{"formula": "BeCdZn₂Te₄", "sg": "R3m", "xc": "PBEsol", "remark": "doubtful", "one-third of the trace of the high-frequency dielectric tensor": 8.664, "long-wavelength index of refraction (isotropic average)": 2.943}
{"formula": "SrSnO₃", "sg": "R3̄", "xc": "PBEsol", "one-third of the trace of the high-frequency dielectric tensor": 3.891, "long-wavelength index of refraction (isotropic average)": 1.973, "Δn (n_e − n_o)": -0.096}
{"formula": "orthorhombic BaSi₂", "case": "under biaxial strain of -1.6% in the (010) plane", "xc": "PBEsol", "remark": "doubtful", "one-third of the trace of the high-frequency dielectric tensor": 15.07, "long-wavelength index of refraction (isotropic average)": 3.882}
{"formula": "CsKScBiTe₄", "sg": "P2/m", "xc": "PBEsol", "one-third of the trace of the high-frequency dielectric tensor": 9.880, "long-wavelength index of refraction (isotropic average)": 3.143}
{"formula": "BeAg₂SiS₄", "sg": "I4̄", "xc": "PBEsol", "one-third of the trace of the high-frequency dielectric tensor": 6.831, "long-wavelength index of refraction (isotropic average)": 2.614, "Δn (n_e − n_o)": -0.102}
{"formula": "Sr₄Br₇Cl", "sg": "Pm", "xc": "PBEsol", "one-third of the trace of the high-frequency dielectric tensor": 3.202, "long-wavelength index of refraction (isotropic average)": 1.789}
{"formula": "Mg5ZnSe6", "sg": "Cm", "xc": "r²SCAN", "one-third of the trace of the high-frequency dielectric tensor": 4.549, "long-wavelength index of refraction (isotropic average)": 2.133}
{"formula": "Sc₄La₃BiO₁₂", "sg": "P1", "xc": "PBEsol", "one-third of the trace of the high-frequency dielectric tensor": 5.362, "long-wavelength index of refraction (isotropic average)": 2.316}
{"formula": "KAuC₂", "sg": "P4/mmm", "xc": "PBEsol", "one-third of the trace of the high-frequency dielectric tensor": 4.287, "long-wavelength index of refraction (isotropic average)": 2.071, "Δn (n_e − n_o)": 0.962}
{"formula": "ZrNb₃O₆", "sg": "R3̄", "xc": "PBEsol", "remark": "doubtful", "one-third of the trace of the high-frequency dielectric tensor": 7.367, "long-wavelength index of refraction (isotropic average)": 2.714}
{"formula": "K₃InCl₆", "sg": "R3̄", "xc": "PBEsol", "one-third of the trace of the high-frequency dielectric tensor": 2.619, "long-wavelength index of refraction (isotropic average)": 1.618, "Δn (n_e − n_o)": 0.019}
{"formula": "CaMg₂In₂N₄", "sg": "Cm", "xc": "AK13", "one-third of the trace of the high-frequency dielectric tensor": 6.283, "long-wavelength index of refraction (isotropic average)": 2.506}
{"formula": "Sr₂SiO₄", "sg": "Fddd", "experiment": "Sr2SiO4 (phase not stated): refractive index 1.732 (at 589 nm, middle principal value)", "xc": "r²SCAN", "one-third of the trace of the high-frequency dielectric tensor": 2.907, "long-wavelength index of refraction (isotropic average)": 1.705}
{"formula": "MgIn2GeN4", "sg": "I-42m", "xc": "PBEsol", "remark": "doubtful", "one-third of the trace of the high-frequency dielectric tensor": 6.875, "orientation-averaged phonon thermal conductivity at 300 K [W m-1 K-1]": 57.20, "basal-plane (⊥ c) lattice thermal conductivity at T = 300 K [W m-1 K-1]": 58.93, "c-axis κ_lat at 300 K [W m-1 K-1]": 53.76, "lattice thermal conductivity (κ_xx + κ_yy + κ_zz)/3 at 300 K with one isotope per element [W m-1 K-1]": 59.43, "long-wavelength index of refraction (isotropic average)": 2.622}
{"formula": "Cs2NbO3F", "sg": "I4mm", "case": "on the lattice of Rb2NbO3F", "xc": "r²SCAN+D3(BJ)-ATM", "one-third of the trace of the high-frequency dielectric tensor": 4.006, "long-wavelength index of refraction (isotropic average)": 2.002, "Δn (n_e − n_o)": -0.232}
{"formula": "Sr₂Ta₂O₇", "sg": "Cmcm", "case": "pressurized to 20 GPa", "xc": "EV93", "one-third of the trace of the high-frequency dielectric tensor": 4.466, "long-wavelength index of refraction (isotropic average)": 2.113}
{"formula": "ScCu₃Ga₂O₆", "sg": "P3̄m1", "xc": "AK13", "one-third of the trace of the high-frequency dielectric tensor": 5.251, "long-wavelength index of refraction (isotropic average)": 2.292}
{"formula": "TiPd₂O₆", "sg": "P3̄1m", "xc": "AK13", "remark": "doubtful", "one-third of the trace of the high-frequency dielectric tensor": 12.56, "long-wavelength index of refraction (isotropic average)": 3.544}
{"formula": "LuNbO4", "sg": "Cmc21", "xc": "PBEsol", "one-third of the trace of the high-frequency dielectric tensor": 5.175, "long-wavelength index of refraction (isotropic average)": 2.275}
{"formula": "CuBSSe", "sg": "I2₁2₁2₁", "xc": "r²SCAN+D4", "one-third of the trace of the high-frequency dielectric tensor": 8.369, "long-wavelength index of refraction (isotropic average)": 2.893}
{"formula": "SrBeSbH", "sg": "P3m1", "xc": "r²SCAN+D3(BJ)-ATM", "one-third of the trace of the high-frequency dielectric tensor": 8.551, "long-wavelength index of refraction (isotropic average)": 2.924}
{"formula": "Sr2V2O7", "sg": "C2/m", "xc": "r²SCAN", "one-third of the trace of the high-frequency dielectric tensor": 3.279, "long-wavelength index of refraction (isotropic average)": 1.811}
{"formula": "K₂HgBrCl₃", "sg": "Cm", "xc": "PBEsol", "one-third of the trace of the high-frequency dielectric tensor": 3.290, "long-wavelength index of refraction (isotropic average)": 1.814}
{"formula": "Cs₃H₂I", "sg": "P3̄m1", "xc": "r²SCAN", "one-third of the trace of the high-frequency dielectric tensor": 2.812, "long-wavelength index of refraction (isotropic average)": 1.677, "Δn (n_e − n_o)": 0.012}
{"formula": "Rb2SiH6", "sg": "Fm-3m", "xc": "PBEsol", "one-third of the trace of the high-frequency dielectric tensor": 3.112, "long-wavelength index of refraction (isotropic average)": 1.764, "Δn (n_e − n_o)": 0.000}
{"formula": "K₃RbAg₂Bi₂", "sg": "Pm", "xc": "PBEsol", "remark": "doubtful", "one-third of the trace of the high-frequency dielectric tensor": 8.570, "long-wavelength index of refraction (isotropic average)": 2.928}
{"formula": "Na₃IF₂", "sg": "P3̄m1", "xc": "PBEsol", "remark": "doubtful", "one-third of the trace of the high-frequency dielectric tensor": 2.828, "long-wavelength index of refraction (isotropic average)": 1.682}
{"formula": "FrLuO₂", "sg": "P6₃/mmc", "xc": "SG4", "one-third of the trace of the high-frequency dielectric tensor": 4.629, "long-wavelength index of refraction (isotropic average)": 2.152, "Δn (n_e − n_o)": -0.065}
{"formula": "CdHgS₂", "sg": "C2", "case": "(010) biaxial strain, ε_∥ = +2.4%, ε_⊥ = 0", "xc": "r²SCAN", "remark": "doubtful", "one-third of the trace of the high-frequency dielectric tensor": 7.325, "long-wavelength index of refraction (isotropic average)": 2.707}
{"formula": "Pb₄SSe₃", "sg": "R3m", "xc": "PBEsol", "remark": "doubtful", "one-third of the trace of the high-frequency dielectric tensor": 7.972, "long-wavelength index of refraction (isotropic average)": 2.824}
{"formula": "Si₂CN₄", "sg": "Aea2", "case": "under biaxial strain of -1% in the (001) plane", "xc": "EV93", "one-third of the trace of the high-frequency dielectric tensor": 3.400, "long-wavelength index of refraction (isotropic average)": 1.844}
{"formula": "Rb₃AuC₄N₄", "sg": "R3c", "xc": "r²SCAN+D3(BJ)-ATM", "one-third of the trace of the high-frequency dielectric tensor": 2.531, "long-wavelength index of refraction (isotropic average)": 1.591, "Δn (n_e − n_o)": -0.009}